Computed values

Calculations on the etch step F2(g) → F (on a further Si and a further Si) + F (on a further Si), with the surface's Si-Si parted (the first reaction of F2 near the Si-Ge back bond of (*Ge)2(*SiH)SiH; Ge in place of two of the site's Si neighbours) on Si(100)-(2×1), with one H on each dimer atom (1.18 nm² cell) with r²SCAN+rVV10 yield a zero-point contribution to the reaction energy, referenced to the separated reactants and taken to the product of 0.05 eV.